Simulation summary

When CdMgO₄Zn₂ (space group P3m1) is calculated with PBE+D3(BJ) (remark: doubtful: it includes the strain energy of another functional's geometry), the formation enthalpy is -1.75 eV/atom.

When AlGaO₆Sc₂ (space group Cm) is calculated with MACE-MPA-0 (machine-learned potential), the formation enthalpy is -3.05 eV/atom.